{"formula": "Zn4SeS3", "sg": "P-43m", "case": "Ba on Zn's site, an ordered alloy", "xc": "r2SCAN", "nearest-neighbor Ba-S distance (charge state +1) [Å]": 2.86, "displacement of Ba from the lattice site in charge state +1 [Å]": 0.33}